| compound | system | theory | remark | result |
|---|---|---|---|---|
| clean TiN(100) | surface N atom (bonded to 5 Ti, and to Al of the adsorbate; level with the adsorbate-free surface's top heavy atom) beside the adsorbed product of the step AlMe3 → AlMe2* + Me*, coverage 0.86 × 10¹⁴ cm⁻² | PBEsol ΔSCF on r2SCAN+rVV10 geometries | its lab check passed, but had no case like this; the program warned about the relaxation's electronic state; the product may have lower forms | BE(N 1s) relative to the Fermi edge with single-line experimental calibration 397.38 eV; XPS chemical shift of N 1s from the substrate component -0.06 eV |
| Si on C's site near the interface of Al2O3 on 4H-SiC(0001) | 3.2 Å into the 4H-SiC from interface 2, the C face, (000-1), of 4H-SiC against Al2O3, at a site bonded to 4 Si, Fermi level at the VBM of 4H-SiC, against Si and graphite | r²SCAN | one site in one model; not checked against measurements | E^f (q = +2) 3.63 eV; E^f (q = +1) 3.41 eV; E^f (q = 0) 3.55 eV; E^f (q = -1) 5.91 eV; E^f (q = -2) 7.46 eV |